DFT results

Compound; Space group; Case; Functional; Result
arsenic(III) oxide (As2O3); Fdd2; sheet, 3-layer stack; r2SCAN+D3(BJ); E_vac − E_CBM 2.17 eV
ordered Hg0.5Zn0.5S; P3m1; -; Stillinger-Weber (force field); bulk elastic modulus 87 GPa
(110) cubic tantalum monocarbide surface; -; 7.9 Å slab; DFT-PBE; density of states within about 0.2 eV of the Fermi energy 0.462 states/eV per atom
ordered SnSe0.5Te0.5; P21/m; sheet, 1 layer thick; DFT (LDA); E_vac − E_CBM 3.60 eV